{"compound": "reduced-density amorphous InGaZnO4 (ρ = 5.53 g cm⁻³)", "system": "Zn atom (bonded to 5 O; 3.64 Å from the defect) at an O vacancy holding one H (charge +1; as H on metal; the missing O was bonded to 2 In and 1 Zn; nearest metals In at 2.1 Å, In at 2.1 Å, Zn at 2.7 Å, Zn at 3.6 Å and Zn at 3.6 Å)", "method": "r2SCAN", "remark": "not checked against measurements; a learned potential made the glass; without the cell's charged background, about 0.2 eV higher per unit of positive charge; with the core hole its sign may differ", "initial-state contribution to the Zn 1s binding energy shift from the average over Zn atoms in the defect-free film [eV]": 0.17, "ΔEB(Zn 1s, initial state) with respect to the same site in the defect-free cell [eV]": 0.16}
{"compound": "the gas-phase dissociative ionization e⁻ + Si(NH2)(OMe) → Si(OMe) + NH2⁺ + 2 e⁻", "method": "CCSD(T)//ωB97X-D3(BJ)", "remark": "not checked against measurements", "thermodynamic threshold (T = 0 K) [eV]": 15.57}
{"compound": "gas-phase protolysis Rh(C2H4)2Cp + N2H4 → Rh(NH2NH)(C2H4)2 + CpH", "method": "ωB97X-D3(BJ)", "reaction entropy ΔSr (298 K, 1 bar) [J/(mol K)]": 6.8, "ΔZPE of reaction [kJ mol⁻¹]": -4.1}
{"compound": "H3O⁺-mediated Si–N hydrolysis in the SiN_x cluster model Si(NH2)3-NHSi(OH)3 in aqueous acid", "system": "3 extra explicit H2O, [etchant] = 1 M, associative pathway", "method": "PBE0-D3(BJ)/SMD//B3LYP-D4", "remark": "this method missed its lab check", "Gibbs free energy change at 25 °C from the separated reactants to transition state 4 (in which 3 H transfers occur) [kJ mol⁻¹]": -20.4, "ΔG of adduct intermediate IM4 with respect to the separate reactants at 25 °C [kJ mol⁻¹]": -51.6, "free energy of the fifth transition state (hydrogen transfer) with respect to the isolated reactants at 25 °C [kJ mol⁻¹]": -47.1, "free-energy difference at 25 °C (fifth intermediate, an adduct, minus separated reactants) [kJ mol⁻¹]": -50.2, "G(TS6, Si-N breaking) − G(separated reactants) at 25 °C [kJ mol⁻¹]": -31.6, "product-complex free energy at 25 °C, referenced to the free reactants [kJ mol⁻¹]": -126.4}
{"compound": "Si(100)-(2×1) passivated with one Cl per dimer atom (two per dimer)", "system": "etch step (*Si)GeCl3 + *Si-Cl → *Si-*Si + GeCl4(g), where the two that stay were already bonded before the step (GeCl4 leaving, with a neighbour's Cl; once the site has reacted with 2 Cl2; Ge in place of the reacting Si atom), periodic surface cell, 1.18 nm² in area", "method": "transition-state theory on r²SCAN+rVV10", "remark": "this method missed its lab check on barriers; includes the strain of a crowded layer", "log10 k (k in s⁻¹) at 25 °C, starting from an intermediate": 6.3, "log10 k (k in s⁻¹) at 250 °C, starting from an intermediate": 9.0, "log10 k (k in s⁻¹) at 600 °C, starting from an intermediate": 10.5}
{"compound": "antipolar orthorhombic (Pbca) Hf0.5Zr0.5O2 with Gd on 12.5% of the cation sites and Nb on 12.5% of the cation sites", "system": "stress-free, one quasi-random Hf12Zr12Gd4Nb4O64 cell", "method": "r²SCAN+rVV10", "remark": "not checked against measurements", "energy relative to the polar orthorhombic Pca2_1 phase [meV per formula unit]": -11.7}
{"compound": "Mo atom at the [1-100]-axis symmetric tilt grain boundary on the (11-24) plane of hcp Ru", "system": "A = 0.65 nm² per solute", "method": "r2SCAN", "remark": "this method missed its lab check", "lowest segregation energy, referenced to a substitutional site in bulk Ru (negative values favour segregation) [eV]": -0.16}
{"compound": "CsHgBr3", "space_group": "Pm-3m, #221", "system": "after r2SCAN structural relaxation", "method": "PBEsol", "remark": "without dispersion, so weakly bound layers or chains may lie too far apart", "mean Fermi velocity vF [×10⁵ m/s]": 5.20}
{"compound": "O3 adsorbed on α-cristobalite SiO2(101) with 4.9 Si-CH3 per nm²", "system": "coverage 0.61 per nm², reacted: CH3O3 (with CH3 from the surface, on Si)", "method": "rev-vdW-DF2//r²SCAN+rVV10", "remark": "not checked against measurements; other products may be lower", "reactive adsorption energy relative to the gas-phase molecule (negative = exothermic) [eV]": -2.59}
{"compound": "Cr2O3(01-12) at zero adsorbate coverage", "system": "reaction Cr(hfac)* + Hhfac(g) → Cr(hfac)2* + H* (on O) at a top Cr atom (originally bonded to 5 O), periodic surface cell, 1.32 nm² in area", "method": "r²SCAN+rVV10", "remark": "not checked against measurements; a state may be metastable; crowded by its periodic images", "reaction energy for uptake of the ligand [eV]": -2.25}
{"compound": "Zn(C2H5)(acac)* on Cu(111)", "system": "acac: acetylacetonate", "method": "optB88-vdW//rev-vdW-DF2", "remark": "the same calculation in rev-vdW-DF2 missed its lab check on binding energies", "harmonic ΔG_ads at 200 °C, 10 Pa [eV]": 0.00, "harmonic ΔG_ads at 300 °C, 10 Pa [eV]": 0.28, "harmonic ΔG_ads at 400 °C, 10 Pa [eV]": 0.56}
{"compound": "halite-type Al0.83Sc0.17N with gadolinium replacing 16.7% of the host cations", "system": "σ = 0, single SQS configuration, Al32Sc8Gd8N48", "method": "r2SCAN", "remark": "the same calculation in r2SCAN+rVV10 missed its lab check", "energy relative to the wurtzite phase [meV per formula unit]": 297.3}
{"compound": "rhombohedral lanthanum aluminate", "system": "substitutional Sn impurity at the La site (Sn_La)", "method": "r²SCAN with HSE06 band edges", "remark": "such peaks were too low in GaN; this method missed its lab check on levels", "Eem (radiative e⁻ capture, initial charge +1) [eV]": 1.11}
{"compound": "monoclinic ZrO2(-111) hydroxylated to 4.5 bridged OH groups/nm²", "system": "Hf atom (in C7H12HfNO; bonded to O, N and 5 C, and to 2 O of the surface) of the adsorbed product of the step O-Hf(C5H5)(NMe2)2* + H2O → O-Hf(C5H5)(NMe2)(OH)* + HNMe2 (earlier: HfCp(NMe2)3 binds at O-H and loses NMe2 as HNMe2), adsorbed at an areal density of 0.75/nm²", "method": "PBEsol ΔSCF on r²SCAN+rVV10 geometries", "remark": "not checked against measurements; the product may have lower forms; less sure for a transition metal in a compound", "shift in Hf 4f7/2 binding energy from that of Hf bound to 3 N and 5 C in tris(dimethylamido)cyclopentadienylhafnium vapour [eV]": 0.35}
{"compound": "single K atom on freestanding 1T-PtSe2 monolayer with one Se vacancy in the top Se layer", "method": "rev-vdW-DF2 on r²SCAN+rVV10 geometries", "remark": "the same calculation in r2SCAN+rVV10 missed its lab check; may not be converged", "saddle-point energy for permeation relative to the free atom [eV]": 1.27, "energy difference between the penetration transition state and an adatom on the pristine sheet, positive if the transition state is higher [eV]": 3.06}
{"compound": "unsupported (011) nanosheet comprising 8 cationic layers of orthorhombic Pca21-HfO2", "system": "polarization along the c axis, (1×2) surface cell, 1 O²⁻ added to the positive side and 1 removed from the negative side per 74 Å²", "method": "one-shot HSE06 on r²SCAN+rVV10 orbitals and geometries", "remark": "not checked against measurements; the k-mesh can miss a band edge", "ionization potential (IP) on the positive-polarization side [eV]": 6.34, "ionization energy of the negative polar surface [eV]": 6.56, "electron affinity E_vac − EC on the side with positive bound polarization charge [eV]": 1.86, "Eea (negatively polarised face) [eV]": 2.09, "calculated energy gap (counting any surface states) [eV]": 4.47}